First-principles data

With SCAN, we obtain for Sn4S5Se3 [Cm] (remark: doubtful) a directionally averaged hole effective mass (harmonic mean) of 0.588 m_0.
Calculations on AlSb [Cmcm] with r2SCAN+D3(BJ) yield a DOS near EF (about ±0.2 eV) of 0.379 states/eV per atom and an average band velocity magnitude at EF of 7.577 10⁵ m/s.